DFT results

Task: estimate the transition-state theory on r2SCAN+rVV10 result for one HCl molecule in organosilica glass (SiCOH) with Si:CH3 = 3:2 (model composition Si27C18O45H54) (in the limiting constriction of one cell, whose centre lies 2.34 Å from the nearest atom of the undistorted network, shortest contact 1.97 Å for H···H) (remark: not checked against measurements; the glass is a bond-switching model; one of the path's saddles is unconfirmed, so the barrier may be too low; a lower path may be missing; the top is approximate, as no saddle converged; uncertain by an order of magnitude or more; a real film may be far more permeable).
Answer: log10 of that cell's dilute-gas permeability in mol/(m s Pa) at 200 °C -13.6 and log10 of that cell's dilute-gas permeability in mol/(m s Pa) at 400 °C -13.6

Task: estimate the B3LYP-D4/C-PCM result for the second intermediate in the aqueous cleavage of the Si-N bond of Si(NH2)3-NHSiH3 (a cluster model of silicon nitride) by water (helped by acetic acid) (3 further explicit waters, etchant at 1 mol/L, associative path; at this point: adduct).
Answer: distance between the central Si and the leaving N 1.764 Å, Si–O distance to the incoming group 1.762 Å and angle between the newly formed bond and the leaving-group bond 91 deg

Q: What does r²SCAN give for substitutional Ta at the Al site of the Σ5 (310)[001] symmetric tilt grain boundary in CsCl-type RuAl (solute swapped for an Al atom 2.5 Å from the plane of the boundary, one per 0.84 nm² of boundary area) (remark: not checked against measurements)?
A: The solute binding energy relative to a substitutional site in bulk RuAl, negative if bound is 0.88 eV.

Task: estimate the r2SCAN+rVV10//rev-vdW-DF2 result for NH3* dissociation to NH2* and H* on the Ir(111) surface with 1.2 preadsorbed EtCp ligands per nm² (slab area 1.61 × 10⁻¹⁴ cm² per cell) (remark: not checked against measurements).
Answer: reaction energy for separately adsorbed reactants and products 0.36 eV

Task: estimate the r2SCAN + Landauer transport result for the Σ3 (112)[1-10] symmetric tilt grain boundary in rock-salt TaC (remark: this method missed its lab check on pure metals' clean boundaries; may not be converged).
Answer: Sharvin-corrected specific resistance 1.57 fΩ m², average electron reflection coefficient 63.5 % and Landauer conductance divided by cross-sectional area 0.4051 ×10¹⁵ S/m²

Task: estimate the rev-vdW-DF2 result for gaseous Al2(C8H5F3NO)2(OtBu)4 (C8H5F3NO has SMILES [O-]C(=Cc1ccccn1)C(F)(F)F) (from the crystal with space group P21/c, 4 formula units per primitive cell).
Answer: permanent dipole moment 5.63 D, d_avg(Al–O) 1.833 Å and d_avg(Al–N) 2.089 Å

Task: estimate the r²SCAN result for an In atom (bonded to 6 O; 3.83 Å from the defect) at interstitial H (charge -1; as H on metal; nearest metals Zn at 1.6 Å, Ga at 2.0 Å, Zn at 3.0 Å, Zn at 3.1 Å and In at 3.2 Å) in amorphous InGaZnO4 with a low mass density of 5.53 g cm⁻³ (remark: such values missed their lab check, which had only other elements; a learned potential made the glass; usually not the lowest form at this charge).
Answer: nuclear quadrupole interaction constant C_Q(¹¹⁵In) -211 MHz and electric field gradient asymmetry parameter 0.84

Q: What does r2SCAN-D4//ωB97X-D3(BJ) give for the gas-phase ion-pair dissociation e⁻ + GaHBr2 → GaBr2⁺ + H⁻ + e⁻ (remark: not checked against measurements)?
A: The thermochemical threshold at 0 K is 10.33 eV.